Calculated properties

a single Ir adatom at an A step (with a square microfacet) of Co(0001) was studied in r2SCAN+rVV10 (remark: this method missed its lab check on barriers), where its hopping barrier on the upper terrace equals 0.035 eV, its hopping barrier along the step's foot equals 0.406 eV, its barrier for descending the step by a hop, from its upper edge equals 1.388 eV, its Ehrlich-Schwoebel barrier by a hop (descent saddle less terrace saddle) equals 1.220 eV, its barrier for descending the step by exchange, from its upper edge equals 0.116 eV and its Ehrlich-Schwoebel barrier by exchange (descent saddle less terrace saddle) equals -0.052 eV. Within r2SCAN+rVV10, the reaction GaMe3 → C3H8Ga* + H* (by C-H scission, on the surface's metal atoms; GaMe3 = trimethylgallium) on bare TiN(100) slab (supercell area of 1.16 nm²) is found to have a Bader charge of the reacting C atom at the transition state of -0.73 e and a Bader charge of the reacting H atom at the transition state of -0.25 e. Within r2SCAN+rVV10, CoCp(CO)2 adsorbed on Ir(111), with a quarter layer of O in fcc hollows (2×2) (coverage 0.98 per nm², reacted: split into CoC6H5O (on Ir) and CO (on Ir), 1 Co-C bond opened) (remark: not checked against measurements; other products may be lower) is found to have a reactive adsorption energy from the gas (negative if exothermic) of -3.46 eV. Within B2GP-PLYP-D3(BJ)//ωB97X-D3(BJ), the dipolar dissociation (DD) channel e⁻ + CF$_{2}$Br$_{2}$ → Br⁻ + [CF$_{2}$Br]⁺ + e⁻ (gas phase) (remark: not checked against measurements) is found to have a thermochemical threshold energy at 0 K of 7.77 eV. Within HSE06-D3(BJ)//r2SCAN+rVV10 with a CCSD(T) cluster correction, the etch step (*Ge)GeCl3 + H(g) → *Ge• + GeHCl3(g) (H• breaking the last Ge-Ge back bond; once the site has reacted with 2 Cl2) on dimer-reconstructed Ge(100)-(2×1) surface with each dimer atom capped by one Cl (cell area 1.28 nm²) (remark: this method missed its lab check on barriers; includes the strain of a crowded layer; semilocal DFT tends to lower or remove radicals' barriers) is found to have an activation barrier (from the adsorbed state) of 0.46 eV and a transition-state energy (relative to the separated reactants) of 0.44 eV. Within DD-PBE0 on HSE06 geometries, a substitutional C impurity at the Si site in quartz (SiO$_{2}$) (P3$_{2}$21) (charge -1, spin 1/2, about C1 symmetry, nucleus: O with 1 C at 1.33 Å and 1 Si at 1.60 Å, 1.33 Å from the atom with the most spin) (remark: this charge is never the stable one) is found to have an isotropic ¹⁷O hyperfine coupling a of -85.2 MHz, an axial ¹⁷O hyperfine coupling b (A∥ = a + 2b) of -12.6 MHz, a quadrupole coupling eQVzz/h of ¹⁷O of -10.4 MHz and a net spin on the atom (in its Voronoi cell) of 0.076 electrons. the Mn atom at the [1-210]-axis symmetric tilt grain boundary on the (10-11) plane of hcp Ru (areal solute density 1/0.66 nm⁻²) was studied in RPBE (remark: only its sign in r2SCAN was checked against measurements), where its Rice-Wang change in the work of separation per solute atom (negative if embrittling) (solute at its most stable site on either fracture surface) equals -0.18 eV. Within DD-r2SCAN, a substitutional S impurity at the O site in monoclinic HfO$_{2}$ (P2$_{1}$/c) (O site, CN = 3 (Hf), d$_{avg}$ = 2.08 Å, M = 1 μB (q = +1), 0 μB (q = 0)) (remark: it has rearranged away from the named sites; one charge is never the lowest (negative U)) is found to have a transition level above valence band (+1/0) of 1.95 eV and a transition level below conduction band (+1/0) of 4.63 eV.